Computed values

amorphous InGaZnO4 (cooled at 3 K/ps), Zn atom (bonded to 3 O and 1 H; to 4 O without the defect; 1.72 Å from the defect) at an O vacancy holding one H (charge +1; as H on metal; the missing O was bonded to 2 Ga and 1 Zn; nearest metals Ga at 1.7 Å, Zn at 1.8 Å, Ga at 2.1 Å, Zn at 3.6 Å and In at 3.6 Å)
functional: HSE06 on r²SCAN geometries
remark: such values missed their lab check; a learned potential made the glass; includes a lasting rearrangement of the glass
C_Q(⁶⁷Zn): 24.3 MHz

aqueous cleavage of the Sb-O bond of Sb(OH)2-OSb(OH)2 (a cluster model of the native oxide of a III-V compound of Sb) by F⁻, 3 additional explicit H₂O, etchant at 1 mol L⁻¹, associative reaction path
functional: ωB97M-V/SMD//B3LYP-D4
remark: this method missed its lab check; no saddle was found, so a constrained structure stands in for it
electronic energy of the fourth transition state (Sb–O bond breaking) with respect to the isolated reactants: -9.7 kJ mol⁻¹

interstitial C at the asymmetric 70° grain boundary (10 -6 -4 1)/(8 -6 -2 -9) in hcp Ru, site ranked 1 of 94 from the most stable by a learned potential, 0.99 solute atoms per nm²
functional: r2SCAN meta-GGA
remark: not checked against measurements
E_seg relative to the most stable site in bulk Ru (negative if bound): -1.53 eV

amorphous Si3N4 surface with 4.3 NH2 nm⁻² and 4.3 NH nm⁻², reaction [C2H3O2]* + Mo(NtBu)2(NMe2)2 → NMe2* + [C2H3O2]Mo(NtBu)2(NMe2) (Mo(NtBu)2(NMe2)2 = bis(tert-butylimido)bis(dimethylamido)molybdenum) at a full inhibitor layer of acetic acid (bound by AcOH + NH2* → C2H3O2* + NH3; 4.3 per nm²), 1.16 nm² supercell
functional: r²SCAN+rVV10
remark: not checked against measurements; an unconfirmed saddle; crowded by its periodic images; its edge-sharing tetrahedra may be unusually reactive; one patch of a glass that a learned potential made; other bonds change too; the slab has a lower form
activation barrier from the adsorbed state: 2.30 eV

m-HfO2, Li in an interstitial position, charge +1, atom: Li with 5 O at 1.81 to 2.17 Å and 3 Hf at 2.42 to 2.83 Å, part of the defect
functional: PBEsol ΔSCF on r²SCAN geometries
remark: such values missed their lab check, which had only other elements
Li 1s binding energy minus that of lithium substituting for hafnium in charge state -3: 1.07 eV

the reaction Al(C2H5)3* → Al(C2H5)2* + C2H5* on Al/Sc-terminated Al3Sc(111) precovered with 16.4 Al per nm², 1.16 nm² cell
functional: harmonic transition-state theory on r²SCAN+rVV10//rev-vdW-DF2
remark: the same calculation in rev-vdW-DF2 missed its lab check on clean surfaces' barriers; may be too fast, as any rise to the separated fragments isn't counted
log10 γ at 300 °C, γ = reaction probability per gas-surface collision: 0.0

a-SiO2 with an OH site density of 4.1 sites/nm², reaction O-H* + Ru(tmm)(CO)3 → O-Ru(CO)3(tmm·H)* (Ru(tmm)(CO)3 = tricarbonyl(trimethylenemethane)ruthenium) at a full inhibitor layer of butanoic acid (bound by nPrCOOH + OH* → C4H7O2* + H2O; 3.4 per nm²), less one molecule per cell,, surface cell area 1.45 nm², p = 10 Pa
functional: transition-state theory on ωB97M-V//r²SCAN+rVV10
remark: not checked against measurements; an unconfirmed saddle; one patch of a glass that a learned potential made; the slab has a lower form; with estimated vibrations
Arrhenius activation energy at 250 °C, relative to the adsorbed state: 0.95 eV
log10(k/s⁻¹) from the adsorbed state at 250 °C: 3.0
lg(k_rev/s⁻¹), T = 250 °C: 1.4
log10(r_fwd / s⁻¹) per site at 250 °C, reverse reaction neglected: -5.2

non-crystalline Ga-Zn oxide of metal composition Ga:Zn = 1:1, O atom (bonded to 2 Ga and 1 Zn at 1.85 to 1.98 Å), defect-free quenched configuration #1
functional: r²SCAN with semicore states
remark: such values missed their lab check; a learned potential made the glass
¹⁷O QCC (C_Q): -5.21 MHz

anatase-type TiO2 with a clean exposed (101) plane, ordered monolayer of the alcohol C4H10O (R-OH → RO* + H*, R = butyl, H* on a surface anion)
functional: rev-vdW-DF2
remark: not checked against measurements; a small difference, which magnifies errors; at one density or more, protons moved, so the layer isn't quite the equation's product
ΔE_rxn per additional molecule for a coverage change from 2.58 to 3.45 nm⁻² (exothermic if negative): -1.2 eV
ΔE_rxn per additional molecule for a coverage change from 3.45 to 5.17 nm⁻² (exothermic if negative): -1.0 eV

gaseous MoMeCl5, name: pentachloro(methyl)molybdenum
functional: ωB97M-V//ωB97X-D3(BJ)
remark: not checked against measurements; far from the other functionals
EA (adiabatic): 4.50 eV
vertical detachment energy of the anion: 4.64 eV

a single Ti adatom on Ir(111), unreacted with the surface
functional: r²SCAN+rVV10
remark: this method missed its lab check
−E_ads, relative to the free atom (positive for stable adsorption): 6.43 eV

one Ga atom on a free-standing GaSe monolayer missing one Se atom from its upper face
functional: rev-vdW-DF2 on r²SCAN+rVV10 geometries
remark: not checked against measurements; may not be converged
ΔE‡ for passage through the sheet from the most stable site: 2.25 eV